Computed values

hydroxylated α-cristobalite SiO2(101) (single silanols, 4.9 OH/nm²), band of the Hf-N stretch of NH2 bonded to Hf and N (one mode per cell) at the reacting site after the step O-HfCl3* + N2H4 → O-HfCl2(NHNH2)* + HCl (earlier: HfCl4 binds at O-H and loses Cl as HCl), computational cell 1.6 nm² in area by r2SCAN+rVV10 (remark: the product may have lower forms; less sure, as it couples to atoms that were held) -> proportion of the band due to the named motion 54 %